Q: What does r²SCAN give for Hf2BSb in P63/mmc?
A: The atomic volume is 18.4 Å3/atom.